Computed values

crystal, theory, shortest Be-Cl distance (centre to ligand) [Å], longest Be-Cl distance (centre to ligand) [Å], intrinsic atomic orbital charge on the central Be [e], Bader charge on the central Be [e], distance between the two central atoms [Å]
gaseous [BeCl2]2, PBE0-D3(BJ), 1.822, 1.993, 1.49, 1.70, 2.539